Computed values

formula & case & functional & remark & In 1s XPS binding energy shift (initial-state approximation) referenced to the mean of all In sites in the defect-free film [eV] & defect-induced initial-state shift in the In 1s binding energy of the same atom [eV] \\
\hline
amorphous InGaZnO4 of low density (5.53 g/cm³) & In atom (bonded to 5 O; 3.34 Å from the defect) at interstitial H (charge -1; as H on metal; nearest metals In at 1.9 Å, In at 2.3 Å, Ga at 3.2 Å, In at 3.2 Å and In at 3.3 Å) & r2SCAN & not checked against measurements; a learned potential made the glass; usually not the lowest form at this charge; without the cell's charged background, about 0.2 eV higher per unit of positive charge; with the core hole its sign may differ & -0.04 & -0.05 \\